DFT results

| formula | space group | theory | bulk modulus B [GPa] |
|---|---|---|---|
| BiSbSeTe2 | R3m | PBE+D3(BJ) | 40 |
| Al4As3P | P-43m | GFN1-xTB (tight binding) | 69 |